Q: What does rev-vdW-DF2//r2SCAN+rVV10 give for trisilylamine adsorbed on hydroxylated bixbyite In2O3(111), with 3.4 bridging OH per nm² (coverage 0.56 per nm², reacted: split into Si3NH8 (on O) and H (on O), 1 Si-H bond opened) (remark: not checked against measurements; electrons probably enter the slab's conduction band, so it's sensitive to the cell and method; other products may be lower)?
A: The reactive adsorption energy from the gas (negative if exothermic) is -2.43 eV.

Task: estimate the rev-vdW-DF2//r2SCAN+rVV10 result for MoF<sub>6</sub> adsorbed on the clean m-HfO<sub>2</sub>(001) surface (coverage 0.95 per nm², reacted: split into MoF4 (on Hf and O) and 2 × F (on Hf), 2 Mo-F bonds opened) (remark: not checked against measurements; the surface is metastable, as it has a lower form; other products may be lower).
Answer: reactive adsorption energy from the gas (negative if exothermic) -4.77 eV

Q: What does RPBE-D3//r2SCAN+rVV10 give for Si<sub>2</sub>H<sub>6</sub> on Si(100)(2×1) with a single NH<sub>2</sub> and a single H on each dimer, the NH<sub>2</sub> groups aligned on one side of the row (coverage 0.85 per nm², reacted: split into SiNH5 (with NH2 from the surface, unbound) and SiH3 (on Si), 1 Si-Si bond opened) (remark: not checked against measurements; other products may be lower)?
A: The reactive adsorption energy from the gas (negative if exothermic) is -0.58 eV.

Q: What does r2SCAN+rVV10 give for SiHCl<sub>3</sub> on the clean rutile TiO<sub>2</sub>(110) surface (coverage 0.87 per nm², reacted: split into SiHCl2 (on O and Ti) and Cl (on Ti), 1 Si-Cl bond opened) (remark: not checked against measurements; depends on the slab's thickness; other products may be lower)?
A: The reactive adsorption energy from the gas (negative if exothermic) is -2.07 eV.

Task: estimate the RPBE-D3//r2SCAN+rVV10 result for EtSH adsorbed on bare monoclinic ZrO2(001) (coverage 0.93 per nm², reacted: split into C2H5S (on Zr) and H (on O), 1 S-H bond opened) (remark: not checked against measurements; the surface is metastable, as it has a lower form; other products may be lower).
Answer: reactive adsorption energy from the gas (negative if exothermic) -1.53 eV